{"formula": "LuNbO6Sr2 double perovskite", "xc": "r²SCAN", "bulk over shear modulus": 1.83, "longitudinal sound speed [km/s]": 6.39, "transverse sound speed [km/s]": 3.59, "mean sound speed [km/s]": 4.00, "Debye temperature [K]": 497, "minimum lattice thermal conductivity [W/(m K)]": 1.3}
{"formula": "tetragonal EuGaRu", "sg": "P4/nmm, tetragonal", "xc": "r²SCAN", "magnetisation [T]": 1.22, "spin polarisation at Fermi level [%]": 52}
{"formula": "triclinic BrCdCl2", "sg": "P-1, triclinic", "xc": "r²SCAN+rVV10", "electron mass (at 6° from b) [m_e]": 0.56, "electron mass (at 8° from a) [m_e]": 3.9, "electron mass (at 7° from the normal to the ab plane) [m_e]": 5.8}
{"formula": "monoclinic Ag2S6TiV2", "sg": "C2/m, monoclinic", "xc": "r²SCAN", "mean electron mass [electron masses]": 3.00}
{"formula": "hexagonal C2Hf4PS", "sg": "P-6m2, hexagonal", "xc": "r²SCAN", "shear modulus [GPa]": 137, "Young's modulus [GPa]": 330, "Poisson ratio": 0.21, "density [g/cm³]": 11.1, "hydrostatic bulk modulus [GPa]": 186, "universal anisotropy index": 0.07}
{"formula": "triclinic CuLa2O6Rh", "sg": "P-1, triclinic", "xc": "r²SCAN+U", "states at the Fermi level per eV per atom of its element (La 5d)": 0.020, "states at the Fermi level per eV per atom of its element (La 4f)": 0.008, "states at the Fermi level per eV per atom of its element (Cu 3d)": 0.048, "states at the Fermi level per eV per atom of its element (Rh 4d)": 0.71, "states at the Fermi level per eV per atom of its element (O 2p)": 0.094}
{"formula": "orthorhombic Al2La3Sr", "sg": "Pmc21, orthorhombic", "xc": "r²SCAN", "colour CIELAB (L*)": 81, "colour CIELAB (a*)": -2, "colour CIELAB (b*)": 1, "colour CIELAB (C*)": 2}
{"formula": "monoclinic C10H18MnN4O10", "sg": "C2/m, monoclinic", "xc": "r²SCAN+U+rVV10 shifted to the HSE06 gap", "refractive index at long wavelengths": 1.68, "electronic permittivity": 2.82, "refractive index at 589 nm": 1.71, "birefringence at long wavelengths": 0.300, "birefringence at 589 nm": 0.328, "onset of direct absorption at 1 per μm [eV]": 4.90}
{"formula": "orthorhombic Ba3Pt3Zn2", "sg": "Cmcm, orthorhombic", "xc": "r²SCAN", "nearest neighbours (Pt–Zn) [Å]": 2.57, "nearest neighbours (Ba–Pt) [Å]": 3.19}
{"formula": "CrMnIrSi", "sg": "F-43m", "xc": "r²SCAN", "mean Bader charge (Cr) [e]": 0.62, "mean Bader charge (Mn) [e]": 0.69, "mean Bader charge (Ir) [e]": -1.63, "mean Bader charge (Si) [e]": 0.33}
{"formula": "monoclinic CoS6Ta2", "sg": "C2/m, monoclinic", "xc": "r²SCAN+rVV10", "mean electron mass [electron masses]": 1.50}
{"formula": "tetragonal Cu3Pd2", "sg": "P4/mmm, tetragonal", "xc": "r²SCAN", "electrons per atom (filled shells, Pd 4d)": 9.5, "band centre from the Fermi level (filled shells, Pd 4d) [eV]": -2.57, "electrons per atom (filled shells, Cu 3d)": 9.8, "band centre from the Fermi level (filled shells, Cu 3d) [eV]": -2.33}
{"formula": "monoclinic PS5Y5", "sg": "C2/m, monoclinic", "xc": "r²SCAN", "plasma frequency [eV]": 3.80, "rms Fermi velocity [×10⁵ m/s]": 6.97, "resistivity times mean free path [×10⁻¹⁶ Ω m²]": 24.6, "lowest plasma frequency [eV]": 3.26, "highest plasma frequency [eV]": 4.21, "resistivity times mean free path along best axis [×10⁻¹⁶ Ω m²]": 20.6}
{"formula": "tetragonal Ag2BeSnTe4", "sg": "I-42m, tetragonal", "xc": "r²SCAN+rVV10", "states at the Fermi level [per eV per atom]": 0.056}
{"formula": "CaYIn4O8", "sg": "R3m", "xc": "r²SCAN", "interband ε2 (0.5 eV)": 0.00, "interband ε2 (0.75 eV)": 0.00, "interband ε2 (1 eV)": 0.03, "interband ε2 (1.25 eV)": 0.38, "interband ε2 (1.5 eV)": 3.5, "interband ε2 (2 eV)": 1.1}
{"formula": "monoclinic O12TaTi5", "sg": "C2/m, monoclinic", "xc": "HSE", "mean electron mass [electron masses]": 1.10}